Simulation summary

Within r2SCAN, AuNb₂W (space group Cmmm) is found to have a C11 of 297 GPa, a C12 of 170 GPa, a C13 of 185 GPa, a C22 of 296 GPa, a C23 of 152 GPa and a C33 of 306 GPa.